DFT results

1. interstitial H near the interface of SiO2 on the polar faces of GaN, 1.6 Å into the amorphous SiO2 from interface 1, the Ga face, (0001), of GaN against SiO2, bonded to 1 O at charge +1, bonded to 1 Ga at charge -1: r²SCAN (remark: one site in one model; shallow levels aren't counted) charge state with minimum formation energy at the GaN VBM 1 e, favored charge state under n-type-limit conditions, E$_F$ = E$_C$ of GaN -1 e